Calculated properties

Q: What does r2SCAN meta-GGA give for As1 Br1 F3 Fr1 [No. 12]?
A: The number of 2p electrons per fluorine atom in filled states is 5.6 and the occupied F 2p band centre relative to the VBM is -4.87 eV.

Task: estimate the r²SCAN+rVV10 result for Co5 Pd1 Te12 [No. 12].
Answer: number of 5p electrons per tellurium atom in filled states 4.1 and barycentre of the filled part of the Te 5p band referenced to the Fermi energy -3.25 eV

Q: What does r2SCAN meta-GGA give for Ag2 Mg3 Sc1 [No. 194]?
A: The number of 3d electrons per scandium atom in filled states is 2.0, the barycentre of the filled part of the Sc 3d band referenced to the Fermi energy is -1.23 eV, the number of 4d electrons per silver atom in filled states is 9.8 and the barycentre of the filled part of the Ag 4d band referenced to the Fermi energy is -5.25 eV.

Task: estimate the r²SCAN+U result for MnSc2VO6 [P1].
Answer: number of 3d electrons per manganese atom in filled states 5.1, occupied Mn 3d band centre relative to the VBM -2.74 eV, number of 3d electrons per scandium atom in filled states 1.2, occupied Sc 3d band centre relative to the VBM -4.21 eV, number of 3d electrons per vanadium atom in filled states 2.9 and occupied V 3d band centre relative to the VBM -3.56 eV

Q: What does r²SCAN+rVV10 give for YbCmTe3 [No. 63]?
A: The number of 5d electrons per ytterbium atom in filled states is 1.9, the number of 4f electrons per ytterbium atom in filled states is 13.5, the barycentre of the filled part of the Yb 4f band referenced to the Fermi energy is -1.02 eV, the number of electrons in occupied 6d states per curium atom is 2.0, the number of electrons in occupied 5f states per curium atom is 7.1 and the centre of gravity of the filled curium 5f states with respect to the Fermi energy is -3.32 eV.

Task: estimate the r2SCAN meta-GGA result for Ce2 N2 Te1 [No. 139].
Answer: number of 5d electrons per cerium atom in filled states 1.9, occupied Ce 5d band centre relative to the VBM -3.04 eV, number of 4f electrons per cerium atom in filled states 1.0, occupied Ce 4f band centre relative to the VBM -1.44 eV, number of 2p electrons per nitrogen atom in filled states 3.7 and occupied N 2p band centre relative to the VBM -2.29 eV

Task: estimate the r2SCAN meta-GGA result for Ba1 Ni1 P2 Rh1 [No. 119].
Answer: number of 5p electrons per barium atom in filled states 6.0, barycentre of the filled part of the Ba 5p band referenced to the Fermi energy -13.98 eV, number of 3d electrons per nickel atom in filled states 8.9, barycentre of the filled part of the Ni 3d band referenced to the Fermi energy -2.44 eV, number of 4d electrons per rhodium atom in filled states 8.4 and barycentre of the filled part of the Rh 4d band referenced to the Fermi energy -3.74 eV

Task: estimate the r²SCAN+rVV10 result for C12H14N2O2S4 [P21/c].
Answer: number of 2p electrons per nitrogen atom in filled states 3.1, occupied N 2p band centre relative to the VBM -6.18 eV, number of 3p electrons per sulfur atom in filled states 4.0 and occupied S 3p band centre relative to the VBM -2.55 eV

Q: What does r²SCAN+rVV10 give for CuPt-ordered InGaSb2 [R3m]?
A: The number of 5s electrons per antimony atom in filled states is 1.4, the barycentre of the filled part of the Sb 5s band referenced to the Fermi energy is -9.59 eV, the number of 5p electrons per antimony atom in filled states is 3.4 and the barycentre of the filled part of the Sb 5p band referenced to the Fermi energy is -2.85 eV.

Q: What does r2SCAN meta-GGA give for Co1 Sr1 Zn3 [No. 221]?
A: The number of 3d electrons per cobalt atom in filled states is 8.3, the barycentre of the filled part of the Co 3d band referenced to the Fermi energy is -1.59 eV, the number of 3d electrons per zinc atom in filled states is 10 and the barycentre of the filled part of the Zn 3d band referenced to the Fermi energy is -6.93 eV.

Q: What does r2SCAN meta-GGA give for O8 Ta1 Tl1 Zr2 [No. 65]?
A: The number of 6s electrons per thallium atom in filled states is 0.7, the occupied Tl 6s band centre relative to the VBM is -5.63 eV, the number of 6p electrons per thallium atom in filled states is 0.7, the occupied Tl 6p band centre relative to the VBM is -3.39 eV, the number of 4d electrons per zirconium atom in filled states is 1.7 and the occupied Zr 4d band centre relative to the VBM is -3.26 eV.

Q: What does r²SCAN+rVV10 give for C24H12Br2O6 [P-1]?
A: The number of 2p electrons per carbon atom in filled states is 2.7, the occupied C 2p band centre relative to the VBM is -5.22 eV, the number of 1s electrons per hydrogen atom in filled states is 0.7, the occupied H 1s band centre relative to the VBM is -7.16 eV, the number of 2p electrons per oxygen atom in filled states is 4.1 and the occupied O 2p band centre relative to the VBM is -5.83 eV.

Task: estimate the r²SCAN+rVV10 result for Tl4Nb2O7 [P-3m1].
Answer: number of 2p electrons per oxygen atom in filled states 4.8 and occupied O 2p band centre relative to the VBM -2.68 eV

Task: estimate the r2SCAN meta-GGA result for ScHf2Ni4Ge4 [Immm].
Answer: number of 4s electrons per germanium atom in filled states 1.4, barycentre of the filled part of the Ge 4s band referenced to the Fermi energy -9.56 eV, number of 4p electrons per germanium atom in filled states 3.2 and barycentre of the filled part of the Ge 4p band referenced to the Fermi energy -3.72 eV

Q: What does r2SCAN meta-GGA give for Cd1 Cu1 Ga1 S3 [No. 8]?
A: The number of 4p electrons per gallium atom in filled states is 1.7, the number of 3p electrons per sulfur atom in filled states is 4.9 and the occupied S 3p band centre relative to the VBM is -4.04 eV.

Q: What does r2SCAN meta-GGA give for TiV2Rh9 [P4/mmm]?
A: The number of 3d electrons per titanium atom in filled states is 2.7, the barycentre of the filled part of the Ti 3d band referenced to the Fermi energy is -2.47 eV, the number of 3d electrons per vanadium atom in filled states is 3.7, the barycentre of the filled part of the V 3d band referenced to the Fermi energy is -2.36 eV, the number of 4d electrons per rhodium atom in filled states is 8.2 and the barycentre of the filled part of the Rh 4d band referenced to the Fermi energy is -3.08 eV.

Task: estimate the r2SCAN meta-GGA result for Co1 Cu1 Ge2 Y1 [No. 119].
Answer: number of 4d electrons per yttrium atom in filled states 2.2, barycentre of the filled part of the Y 4d band referenced to the Fermi energy -2.82 eV, number of 3d electrons per cobalt atom in filled states 7.8, barycentre of the filled part of the Co 3d band referenced to the Fermi energy -2.39 eV, number of 3d electrons per copper atom in filled states 9.7 and barycentre of the filled part of the Cu 3d band referenced to the Fermi energy -3.83 eV

Q: What does r²SCAN+rVV10 give for Bi1 Sc2 Se6 Tl3 [No. 12]?
A: The number of 3d electrons per scandium atom in filled states is 1.6, the number of 4p electrons per selenium atom in filled states is 4.7 and the occupied Se 4p band centre relative to the VBM is -2.91 eV.

Task: estimate the r²SCAN+rVV10 result for C10H20N2O3 [No. 1].
Answer: number of 2p electrons per nitrogen atom in filled states 3.8 and occupied N 2p band centre relative to the VBM -4.73 eV

Q: What does r²SCAN+rVV10 give for AuSbPo [C2/c]?
A: The number of 6p electrons per polonium atom in filled states is 4.2 and the barycentre of the filled part of the Po 6p band referenced to the Fermi energy is -2.93 eV.

Task: estimate the r2SCAN meta-GGA result for Bi1 P1 Sc4 Te2 [No. 10].
Answer: number of 3d electrons per scandium atom in filled states 1.9, barycentre of the filled part of the Sc 3d band referenced to the Fermi energy -2.68 eV, number of 6s electrons per bismuth atom in filled states 1.6, barycentre of the filled part of the Bi 6s band referenced to the Fermi energy -11.49 eV, number of 6p electrons per bismuth atom in filled states 4.0 and barycentre of the filled part of the Bi 6p band referenced to the Fermi energy -2.89 eV

Q: What does r²SCAN+rVV10 give for K1 Mn1 Te3 Tm1 [No. 63]?
A: The number of 3p electrons per potassium atom in filled states is 6.0, the occupied K 3p band centre relative to the VBM is -13.86 eV, the number of 5d electrons per thulium atom in filled states is 1.9, the number of 3d electrons per manganese atom in filled states is 5.4, the occupied Mn 3d band centre relative to the VBM is -2.87 eV and the number of 5s electrons per tellurium atom in filled states is 1.8.

Task: estimate the r²SCAN+rVV10 result for C7H8N4 [No. 18].
Answer: number of 2p electrons per carbon atom in filled states 2.7, occupied C 2p band centre relative to the VBM -4.98 eV, number of 1s electrons per hydrogen atom in filled states 0.7, occupied H 1s band centre relative to the VBM -6.24 eV, number of 2p electrons per nitrogen atom in filled states 3.4 and occupied N 2p band centre relative to the VBM -4.15 eV

Q: What does r²SCAN+rVV10 give for Cl4 In1 La1 [No. 62]?
A: The number of 3p electrons per chlorine atom in filled states is 5.4 and the occupied Cl 3p band centre relative to the VBM is -3.27 eV.